{"compound": "CoP2Ru", "space_group": "Pmn2_1", "system": "(120)-oriented surface, spin-restricted", "method": "r²SCAN", "work function Φ [eV]": 5.10}
{"compound": "CoFe3", "space_group": "P4/mmm", "system": "(311)-oriented surface", "method": "r²SCAN", "work function Φ [eV]": 4.16}
{"compound": "Sc5N4", "space_group": "R-3m", "system": "(10-17) surface", "method": "r²SCAN+rVV10", "work function Φ [eV]": 2.90}
{"compound": "AlNbNi6", "space_group": "P4/mmm", "system": "(112)-oriented surface, spin-restricted", "method": "r²SCAN", "work function Φ [eV]": 4.97}
{"compound": "Rh5Y", "space_group": "P6/mmm", "system": "(10-12)-oriented surface", "method": "r²SCAN", "work function Φ [eV]": 4.48}
{"compound": "Ti4N5", "space_group": "P-1", "system": "(2-21) surface", "method": "r²SCAN", "work function Φ [eV]": 3.74}
{"compound": "C3Nb4", "space_group": "C2/c", "system": "(001)-oriented surface", "method": "r²SCAN+rVV10", "work function Φ [eV]": 3.85}
{"compound": "B2Nb2W", "space_group": "P4/mbm", "system": "(201)-oriented surface", "method": "r²SCAN", "work function Φ [eV]": 4.48}
{"compound": "Cu2Ni3Sc", "space_group": "P2_13", "system": "(100)-oriented surface", "method": "r²SCAN", "work function Φ [eV]": 4.62}
{"compound": "PdSn2", "space_group": "P4/mbm", "system": "(001) surface", "method": "r²SCAN", "work function Φ [eV]": 4.43}
{"compound": "In3Pd2Rh2Zn", "space_group": "Pn-3m", "system": "(211)-oriented surface", "method": "r²SCAN+rVV10", "work function Φ [eV]": 4.60}
{"compound": "wurtzite-derived beta-copper gallium oxide", "system": "(100)-oriented surface", "method": "r²SCAN+rVV10", "work function Φ [eV]": 4.88}
{"compound": "Au4CsSb12", "space_group": "Im-3", "system": "(310)-oriented surface", "method": "r²SCAN", "work function Φ [eV]": 4.09}
{"compound": "FeMn2Pt5", "space_group": "P4/mmm", "system": "(112)-oriented surface", "method": "r²SCAN", "work function Φ [eV]": 5.02}
{"compound": "AuNZr2", "space_group": "P6_3/mmc", "system": "(10-10)-oriented surface", "method": "r²SCAN", "work function Φ [eV]": 3.64}
{"compound": "PtSi4W", "space_group": "Cmce", "system": "(100)-oriented surface", "method": "r²SCAN", "work function Φ [eV]": 4.41}
{"compound": "Ba2Sc8Ir5Cu3", "space_group": "I4/mmm", "system": "(001) surface", "method": "r²SCAN", "work function Φ [eV]": 2.40}
{"compound": "Ga4PtRu2", "space_group": "I4/mmm", "system": "(110)-oriented surface", "method": "r²SCAN", "work function Φ [eV]": 4.70}
{"compound": "CaGdPt2", "space_group": "P4/mmm", "system": "(103)-oriented surface", "method": "r²SCAN", "work function Φ [eV]": 3.22}
{"compound": "Ba3Ca2Ge3", "space_group": "Cmcm", "system": "(021)-oriented surface", "method": "r²SCAN", "work function Φ [eV]": 2.29}
{"compound": "CN6Ti4", "space_group": "Immm", "system": "(100)-oriented surface", "method": "r²SCAN", "work function Φ [eV]": 3.79}
{"compound": "N18Na8Ta9", "space_group": "C2/m", "system": "(31-2)-oriented surface", "method": "r²SCAN", "work function Φ [eV]": 3.49}
{"compound": "Mn2TiV2", "space_group": "I4/mmm", "system": "(105)-oriented surface", "method": "r²SCAN", "work function Φ [eV]": 4.62}
{"compound": "Nb4S3SeSi", "space_group": "I4/mcm", "system": "(100)-oriented surface", "method": "r²SCAN", "work function Φ [eV]": 5.53}
{"compound": "PtAg3", "space_group": "Pm-3m", "system": "(110) surface", "method": "r²SCAN", "work function Φ [eV]": 4.60}
{"compound": "HfWN2", "space_group": "P63/mmc", "system": "(10-13) surface", "method": "r²SCAN", "work function Φ [eV]": 3.40}
{"compound": "Ag2Al3C", "space_group": "P-3m1", "system": "(01-15)-oriented surface", "method": "r²SCAN", "work function Φ [eV]": 4.01}
{"compound": "V6NiGe", "space_group": "Pm-3", "system": "(201) surface", "method": "GGA-PBEsol", "work function Φ [eV]": 4.35}
{"compound": "K2Hf3Pd9As3P4", "space_group": "P21/m", "system": "(20-1) surface", "method": "r²SCAN+rVV10", "work function Φ [eV]": 3.87}
{"compound": "Ti2GaAl4Ge", "space_group": "Cmmm", "system": "(001) surface", "method": "GGA-PBEsol", "work function Φ [eV]": 4.13}
{"compound": "L12 AgPd3", "system": "(111)-oriented surface", "method": "r²SCAN", "work function Φ [eV]": 5.05}
{"compound": "Pt4Si", "space_group": "I41/amd", "system": "(114) surface", "method": "r²SCAN", "work function Φ [eV]": 5.30}